LiMgAlF6 in P42nm was studied in r2SCAN, where its density equals 3.18 g/cm³, its energy above competing phases equals -11 meV/atom and its cohesive energy equals 5.07 eV/atom.
Within r²SCAN+U, W5MoO12 in No. 19 is found to have a density of 10.21 g/cm³.